Crystal & Symmetry & System & Method & Remark & a$_{iso}$(⁷³Ge) [MHz] & Anisotropic ⁷³Ge hyperfine coupling constant b (A∥ = a + 2b) [MHz] \\
\hline
diamond-cubic germanium & Fd-3m & Au$_{\mathrm{Ge}}$, at the measured lattice, charge -2, spin 1/2, about Cs symmetry, nucleus: Ge with 4 Ge at 2.43 to 2.46 Å, 6.12 Å from the atom with the most spin & HSE06 & sensitive to the k-mesh; the isotropic part lacks core polarization & -7.64 & -0.93 \\